First-principles data

bare Ru(0001), ordered monolayer of the amine C6H7N (R-NH2 → RNH2*, R = phenyl), 4.54 molecules per nm², 2 per cell; r2SCAN+rVV10 on rev-vdW-DF2 geometries (remark: this kind of calculation missed its lab check; such changes were mostly too negative; not every molecule is bonded to the surface); change in work function after coating (Δφ) -1.86 eV
hexagonal lanthana, Si–vacancy defect pair (Si_La–v_O), charge +3, at a 4-fold site of O, 6-fold site of O and a 4-fold site of O, C1 symmetry, local vibrational mode: the 2nd highest of 4; HSE06 at r2SCAN's lattice (remark: its lab check passed, but had no case like this); harm. freq. 833 cm-1
Mn-doped 4H-SiC (P6₃mc, 1.3×10²¹ cm⁻³, 2.78% of Si sites substituted), periodic array of neutral dopants, site beside 4 C (quasi-cubic), at the undoped r2SCAN lattice, site symmetry 3m; r²SCAN (remark: not checked against measurements; another form is close in energy, and other methods may prefer it); mean normal strain (εxx + εyy + εzz)/3 on freeing the cell 0.134 %; stress-free strain along c 0.021 %; strain ⊥ c expected on cell optimisation 0.190 %; dopant-induced linear strain normalized to dopant density 1.00 Å3; calculated bandgap variation arising from impurity-induced lattice strain alone 0.009 eV
amorphous In-Zn oxide (In:Zn = 1:5), O atom (of a hydroxyl; neighbours Zn at 1.94 Å (which has 4 O), Zn at 2.03 Å (4 O), Zn at 2.26 Å (4 O); H at 0.983 Å; 0.98 Å from the defect) at interstitial H (charge +1; as a hydroxyl; nearest metals Zn at 2.2 Å, Zn at 2.4 Å, Zn at 2.4 Å, Zn at 2.7 Å and In at 2.7 Å); r²SCAN (remark: not checked against measurements; a learned potential made the glass; includes a lasting rearrangement of the glass; without the cell's charged background, about 0.2 eV higher per unit of positive charge; with the core hole its sign may differ); O 1s binding energy shift in the initial-state approximation, relative to the O mean in the pristine film 0.80 eV; initial-state chemical shift of the O 1s XPS binding energy from the same atom's defect-free value 1.02 eV
RuAl(110)/FE-Hf0.5Zr0.5O2(001) (Pca2_1)/RuAl(110) junction at zero bias (short circuit), 8 cation planes thick, ordered alloy, CsCl-type RuAl strained to fit the film, abrupt single-domain model, polarization counted from cubic fluorite, with 1/2 O removed and 1/2 F added for each outermost cation at its top interface, polarized away from the top interface; spin-polarized r2SCAN+rVV10 on geometries relaxed without spin (remark: the same calculation in HSE06 missed its lab check); Φn (P pointing away from the interface) 1.53 eV; Φn (P pointing toward the interface) 1.69 eV; φBp at the interface where P points from the electrode into the film 3.09 eV; p-type SBH (polarization into the interface) 2.92 eV
free-standing ZrO2 slab (parent phase: monoclinic P21/c, orientation: (-111), cation layers: 6), with 2 H2O taken up on each face, doped with 1 Ti for Zr per 44 Å² cell, dopants in the middle layers; r2SCAN on r2SCAN+rVV10 geometries (remark: not checked against measurements); dopant solution energy (rutile TiO2 consumed, monoclinic ZrO2 formed) 0.382 eV per Ti
hexagonal palladium silicide (Pd2Si) (#189), Y atom occupying a Pd lattice site (Y_Pd), the lowest of the inequivalent sites, rich limits set by the pure elements or spontaneous vacancies, ignoring other compounds; r²SCAN (remark: not checked against measurements); defect formation energy of dissolved Y, Pd-rich chemical potentials, bulk Y reference -0.56 eV; defect formation energy of dissolved Y, Si-rich chemical potentials, bulk Y reference -1.60 eV
individual F atom on a defect-free, free-standing trigonal prismatic (1H) MoS2 monolayer; transition-state theory on RPBE-D3(0) on r2SCAN+rVV10 geometries (remark: not checked against measurements; bonds of the sheet break open; the atom probably desorbs more easily than it passes; rough, by a factor of ten or more; no tunnelling); log10 k (k in s⁻¹) for crossing the sheet's penetration barrier at 25 °C, starting from the landing site -48.0; log10 k (k in s⁻¹) for crossing the sheet's penetration barrier at 400 °C, starting from the landing site -14.7
NH2/NH-terminated β-Si3N4(0001) (6.0 NH2 nm⁻², 6.0 NH nm⁻²), band of the symmetric N-H stretch of hydrogen-bonded NH2 bonded to Si (one mode per cell) at the reacting site after the step Ru(chd)(CO)3 → Ru(chd)(CO)2* + CO (chd = 1,3-cyclohexadiene), 1.5 nm² cell; rev-vdW-DF2 (remark: not checked against measurements; the product may have lower forms); out-of-plane IR intensity per cell 10 km/mol
1.5% biaxially compressed SiO2/Si(001), Si vacancy (charge -1; spin moment 1 μB; 2.1 Å into the Si from the interface; nearest its centre are Si at 1.5 Å, Si at 2.1 Å and Si at 2.1 Å) in a stack; PBEsol on HSE06 geometries (remark: atoms' shifts narrowly missed their lab check; one small model of the interface); defect-induced initial-state Si 2p core-level shift for one atom 1.5 Å from the defect center 0.48 eV; defect-induced chemical shift of the silicon 2p binding energy (initial state, one atom, lower-valued of 2 environments at 2.1 Å from the defect centre) -0.68 eV; defect-induced Si 2p BE shift without final-state effects (one atom 2.1 Å from the defect center, higher signed value of the 2 site types there) -0.30 eV; defect-induced initial-state Si 2p core-level shift for one atom 2.5 Å from the defect center -0.43 eV; defect-induced initial-state O 1s core-level shift for one atom 2.6 Å from the defect center -0.47 eV; defect-induced initial-state O 1s core-level shift for one atom 3.0 Å from the defect center -0.44 eV
reaction CuI* + H* → Cu* + HI* on Al-terminated θ-CuAl2(001) precovered with 19.2 H per nm², 1.46 nm² cell; optB88-vdW//rev-vdW-DF2 (remark: the same calculation in rev-vdW-DF2 missed its lab check on clean surfaces' barriers; the surface itself rearranges; the layer rearranges into a higher form than its reference, and a lower one may exist; the path's real top is probably higher; only an estimate, as no saddle converged); reverse Ea relative to isolated adsorbed products 0.32 eV
hydroxylated α-cristobalite SiO2(101) (single silanols, 4.9 OH/nm²), band of the O-H stretch of weakly hydrogen-bonded OH bonded to Si (the lower in wavenumber of 2 such; 3 modes per cell) at the reacting site before the step O-SiMe3* + BCl3 → O-BCl2* + SiMe3Cl (earlier: SiMe3(NMe2) binds at O-H and loses NMe2 as HNMe2), 1.6 nm² cell; r2SCAN+rVV10; mean bond length ⟨r⟩ of the stretching bonds 0.968 Å; longitudinal Cartesian force constant between the bonded atoms 47.0 eV/Å²; H-bond length d(H···O) 2.31 Å